First-principles data

According to the RPA on formation and cohesion (on r2SCAN's orbitals), Ti6O2N in P-31m has a cohesive energy by the RPA of 5.83 eV per atom.
At the the RPA on formation and cohesion (on r2SCAN's orbitals) level, Sr2BN2F in Pnma shows a cohesive energy by the RPA of 5.13 eV per atom and a formation energy by the RPA of -1.98 eV per atom.
At the the RPA on formation and cohesion (on r2SCAN's orbitals) level, Sc2NS in P63/mmc shows a cohesive energy by the RPA of 5.88 eV per atom and a formation energy by the RPA of -2.04 eV per atom.
At the the RPA on formation and cohesion (on r2SCAN's orbitals) level, HgSbP in I212121 shows a cohesive energy by the RPA of 2.05 eV per atom and a formation energy by the RPA of 0.112 eV per atom.
According to the RPA on formation and cohesion (on r2SCAN's orbitals), RhYGe2 in Immm has a cohesive energy by the RPA of 5.29 eV per atom and a formation energy by the RPA of -0.87 eV per atom.
At the the RPA on formation and cohesion (on r2SCAN's orbitals) level, NiP3 (nickel triphosphide) in Im-3 shows a cohesive energy by the RPA of 3.84 eV per atom and a formation energy by the RPA of -0.27 eV per atom. In the lab, it shows a formation enthalpy of -0.42625 eV/atom (298 K).
According to the RPA on formation and cohesion (on r2SCAN's orbitals), ScCuAl in Amm2 has a cohesive energy by the RPA of 3.89 eV per atom and a formation energy by the RPA of -0.416 eV per atom.
According to the RPA on formation and cohesion (on r2SCAN's orbitals), Sc3CS2 in Immm has a cohesive energy by the RPA of 5.77 eV per atom and a formation energy by the RPA of -1.71 eV per atom.